Simulation summary

When hexagonal Zr3Ti2Al3 (P63/mcm) is calculated with r2SCAN, the site magnetic moment (max.) is 0.59 Bohr magnetons, the magnetisation μ0M is 0.00 T, the spin polarization ratio at the Fermi energy (absolute value) is 0.0 % and the energy change from FM to the most stable non-FM ordering is -4.8 meV per magnetic atom.
When monoclinic Tl4Ti3F13 (C2) is calculated with r²SCAN+U, the site magnetic moment (max.) is 0.70 Bohr magnetons, the magnetisation μ0M is 0.10 T and the energy change from FM to the most stable non-FM ordering is 1 meV per magnetic atom.
When monoclinic Sr2MnSbO6 (C2/m) is calculated with r²SCAN+U, the site magnetic moment (max.) is 3.35 Bohr magnetons, the magnetisation μ0M is 0.37 T and the energy change from FM to the most stable non-FM ordering is 4 meV per magnetic atom.
When tetragonal Ba2CrMoF6 (I4/mmm) is calculated with PBE, the site magnetic moment (max.) is 3.23 Bohr magnetons, the magnetisation μ0M is 0.00 T and the spin polarization ratio at the Fermi energy (absolute value) is 0.0 %.
We ran r2SCAN on NaCuFe2Se4 (Cm) and found that its site magnetic moment (max.) is 3.41 Bohr magnetons, its magnetisation μ0M is 0.00 T and its energy change from FM to the most stable non-FM ordering is -397.3 meV per magnetic atom.
We ran r2SCAN on orthorhombic Fe2GeSe4 (Pmn21) and found that its site magnetic moment (max.) is 3.24 Bohr magnetons, its magnetisation μ0M is 0.00 T and its energy change from FM to the most stable non-FM ordering is -138 meV per magnetic atom.
When Cr6GaGe (Pm-3) is calculated with r2SCAN, the site magnetic moment (max.) is 2.28 Bohr magnetons, the magnetisation μ0M is 0.00 T, the spin polarization ratio at the Fermi energy (absolute value) is 0.0 % and the energy change from FM to the most stable non-FM ordering is -111 meV per magnetic atom.
We ran PBE on monoclinic LiGd2SbO6 (P21/c) and found that its site magnetic moment (max.) is 6.80 Bohr magnetons, its magnetisation μ0M is 0.00 T and its energy change from FM to the most stable non-FM ordering is -2 meV per magnetic atom.
When hexagonal Fe2WN3 (P-6m2) is calculated with r2SCAN, the site magnetic moment (max.) is 3.21 Bohr magnetons, the magnetisation μ0M is 0.00 T, the spin polarization ratio at the Fermi energy (absolute value) is 0.0 % and the energy change from FM to the most stable non-FM ordering is -173.8 meV per magnetic atom.
We ran r2SCAN on monoclinic TiMn2Pt3Sb3 (Cc) and found that its site magnetic moment (max.) is 4.24 Bohr magnetons, its magnetisation μ0M is 0.58 T, its spin polarization ratio at the Fermi energy (absolute value) is 100 % and its energy change from FM to the most stable non-FM ordering is 45 meV per magnetic atom.
We ran r²SCAN+rVV10 on triclinic Na2ReCl6 (P-1) and found that its site magnetic moment (max.) is 1.14 Bohr magnetons, its magnetisation μ0M is 0.00 T and its energy change from FM to the most stable non-FM ordering is -108 meV per magnetic atom.
We ran r²SCAN+U+rVV10 on SrMn2O4 (C2221) and found that its site magnetic moment (max.) is 3.29 Bohr magnetons, its magnetisation μ0M is 0.00 T and its energy change from FM to the most stable non-FM ordering is -20.8 meV per magnetic atom.
When tetragonal Eu2VO4 (I4/mmm) is calculated with r²SCAN+rVV10, the site magnetic moment (max.) is 6.46 Bohr magnetons, the magnetisation μ0M is 1.97 T, the spin polarization ratio at the Fermi energy (absolute value) is 100 % and the energy change from FM to the most stable non-FM ordering is 6 meV per magnetic atom.
We ran r2SCAN on hexagonal FeBe3 (P63/mmc) and found that its site magnetic moment (max.) is 1.92 Bohr magnetons, its magnetisation μ0M is 0.61 T, its spin polarization ratio at the Fermi energy (absolute value) is 39 % and its energy change from FM to the most stable non-FM ordering is 40 meV per magnetic atom.
When rhombohedral AgMnF3 (R3) is calculated with r2SCAN (remark: the magnetic order is undecided), the site magnetic moment (max.) is 4.25 Bohr magnetons, the magnetisation μ0M is 0.43 T and the energy change from FM to the most stable non-FM ordering is -11 meV per magnetic atom.
We ran r2SCAN on hexagonal VO (P63/mmc) and found that its site magnetic moment (max.) is 1.72 Bohr magnetons, its magnetisation μ0M is 0.00 T and its energy change from FM to the most stable non-FM ordering is -283 meV per magnetic atom.